Simulation summary

transition-state theory on RPBE predicts that an adsorbed Bi monomer on Ru(0001) with a complete H adlayer occupying the threefold fcc sites (remark: the same calculation in r2SCAN+rVV10 missed its lab check on barriers; the prefactor is assumed, and may be tenfold off) has a hopping rate per path in the easiest direction at 25 °C of 0.00013 s⁻¹, a hopping rate per path in the easiest direction at 100 °C of 0.36 s⁻¹, a hopping rate per path in the easiest direction at 250 °C of 3400 s⁻¹ and a hopping rate per path in the easiest direction at 400 °C of 570000 s⁻¹.